Within rev-vdW-DF2, the saddle point for N diffusing into stepped Mo(321) (5.4 atoms of N per nm² adsorbed (3 per cell), weakest-bound atom between its most favourable site at most 2.15 Å below the surface and its most favourable site 2.15–4.3 Å below, the others remaining on the surface) is found to have a largest atomic displacement in the host lattice caused by all the cell's nitrogen atoms together of 0.63 Å and a N-induced host strain energy (supercell total for all N atoms) of 2.32 eV.